DFT results

[r²SCAN with spin–orbit coupling] Au2 Ge1 Se4 Sr1 (I222, #23), electron carriers (remark: The undoped crystal's own electrons and holes change the coefficient by 10 μV/K or more up to 10¹⁸ per cm³ at 900 K, and the second set's often at heavier doping and lower temperature too. Those values hang on the gap, and on giving electrons and holes the same relaxation time. r2SCAN usually makes a gap too narrow. HSE06 gives these bands a gap of 1.11 eV): Seebeck coefficient at 300 K (doping 1e+18 per cm³) = -411 μV/K, Seebeck coefficient at 300 K (doping 1e+19 per cm³) = -223 μV/K, Seebeck coefficient at 300 K (doping 1e+20 per cm³) = -87 μV/K, Seebeck coefficient at 300 K (doping 1e+21 per cm³) = -47 μV/K
[HSE06] pyrochlore terbium titanate, p-type carriers: Seebeck coefficient at 300 K (doping 1e+18 per cm³) = 705 μV/K, Seebeck coefficient at 300 K (doping 1e+19 per cm³) = 507 μV/K, Seebeck coefficient at 300 K (doping 1e+20 per cm³) = 311 μV/K, Seebeck coefficient at 300 K (doping 1e+21 per cm³) = 132 μV/K